First-principles data

Task: estimate the r²SCAN+rVV10 result for the etch step (*Si)2SiCl2 + HCl(g) → (*Si)SiCl3 + *SiH (HCl breaking the Si-Si back bond; once the site has reacted with 1 Cl2) on Si(100)-(2×1), with one Cl on each dimer atom (1.18 nm² cell) (remark: includes the strain of a crowded layer).
Answer: r(Si-Cl) at the TS, bond formed 2.44 Å, r(Si-H) at the TS, bond formed 1.97 Å, chlorine-hydrogen distance in the transition-state geometry, for the bond that breaks 1.43 Å, Si–Si distance at the saddle point, bond broken by the reaction 3.05 Å and lower bound on ν‡, the imaginary frequency at the saddle point 557 1/cm